Computed values

* LaAuO2 in Pnnm, No. 58, +1% (010) biaxial strain: MN12-SX calculated lowest direct band-gap energy E_dir 3.521 eV